Computed values

hydroxylated (1̄11) surface of monoclinic HfO₂ with 2.3 terminal OH/nm² and 2.3 bridging OH/nm², loss peak (mostly the O-H stretch of hydrogen-bonded OH bonded to two Hf) in the infrared difference spectrum (after less before, reacting groups only, field normal to the surface, 20 cm-1 line width) of the step O-H* + MoOCl4 → O-MoOCl3* + HCl, slab model with a cell area of 1.3 nm² by r2SCAN+rVV10 (remark: not checked against measurements; other bonds also changed, which the equation doesn't show; the product may have lower forms) → per-cell reduction in infrared intensity IIR, from peak height as a single-line equivalent 75 km/mol
amorphous SiO₂ surface with 4.1 OH groups per nm², loss peak (mostly the O-H stretch of OH bonded to Hf; the higher in wavenumber of 2 such) in the infrared difference spectrum (after less before, reacting groups only, field normal to the surface, 20 cm-1 line width) of the step O-H* + O-Hf(OH)3* → (O)2Hf(OH)2* + H2O (earlier: HfCl4 binds at O-H and loses Cl as HCl, then H2O replaces the grafted group's Cl with OH, releasing HCl (three times)), slab model with a cell area of 1.5 nm² by r2SCAN+rVV10 (remark: not checked against measurements; one small patch, and a learned potential made the glass; the product may have lower forms) → per-cell reduction in infrared intensity IIR, from peak height as a single-line equivalent 140 km/mol